Computed values

formula; symmetry; case; theory; remark; result
TaMo₂VS₈; P6̄m2, no. 187; neutral Ta_Mo center, 36-atom cell; HSE06+D3(BJ); -; "density of states within about 0.4 eV of the Fermi level 0.246 states/eV per atom; spin polarisation near the Fermi level 5.71 %; net spin moment of the cell 3.032 μB; largest spin moment on one atom 1.166 μB"
Sr2SiF8; C2/m; (001) surface, 4.4 Å film; PET-MAD-S 1.6 (machine-learned potential); -; surface energy 0.40 J/m2
In₄Au₅Ni; C2/m, no. 12; (010)-oriented surface, 8.0 Å film; HISS; -; density of states within about 0.2 eV of the Fermi level 0.295 states/eV per atom
CoHf₃Si₃; C2/m, no. 12; Sb_Si center (next to 3 Co, 5 Hf and 1 Si), 16.7% Sb; LAK; doubtful: the average over energy may be far from the value at the Fermi level itself, and can even change the other way; density of states within about 0.4 eV of the Fermi level 0.426 states/eV per atom
Zn₉Sc₂Ca; C2/m, no. 12; neutral V_Zn center (site 1 of 4), 36-atom cell, from the pure elements; r2SCAN+D3(BJ)-ATM; -; formation energy 1.92 eV
GaIn₅Sb₆; C2, no. 5; -; PBEsol; -; bulk modulus 44 GPa
LaFe2Si; R-3m; (11-20) surface, 8.1 Å film; HSE06; -; work function 3.57 eV
Pd2SeS3; P21; -; rev-vdW-DF2; doubtful: it includes the strain energy of another functional's geometry; formation energy -0.34 eV/atom
Al₂Rh₃Mo; P4/mmm, no. 123; -; vdW-DF-cx; doubtful: it includes the strain energy of another functional's geometry; formation energy -0.73 eV/atom
Ag3Al5; P-4m2; Cd substituting for Ag (next to 4 Ag and 8 Al), 1 in 12; PBEsol; -; substitution energy 0.44 eV
Fe6Co3Pt4Ni3; Cmmm; Ir substituting for Co (next to 8 Fe and 4 Pt), 1 in 6; mBEEF; doubtful: it includes the strain energy of another functional's geometry; substitution energy 0.26 eV
La2CrO6; C2/c; Cl substituting for O (site 3 of 3), 1 in 24; r2SCAN; -; substitution energy 1.73 eV